YTiBr₆ [R3, no. 146] by HSE06+D3(BJ) (remark: doubtful: it includes the strain energy of another functional's geometry) => mixing enthalpy with respect to R3̄ YBr₃ and R3̄ TiBr₃ 9.747 meV atom⁻¹